First-principles data

An O atom (neighbours Ga at 1.84 Å (which has 4 O), Zn at 1.94 Å (4 O), In at 2.09 Å (5 O); 2.54 Å from the defect) at interstitial H (charge 0; as H on metal; nearest metals Zn at 1.8 Å, Ga at 2.7 Å, Zn at 2.8 Å, Ga at 3.1 Å and Ga at 3.2 Å) in InGaZnO$_4$ (amorphous, quench rate = 3 K/ps) was studied in LAK on r²SCAN geometries (remark: a learned potential made the glass; this form is never the stable one in HSE06), where its s contribution to the local spin moment in the PAW sphere equals 0.005 electrons and its n$_p$↑ − n$_p$↓ within the atomic PAW sphere equals 0.047 electrons.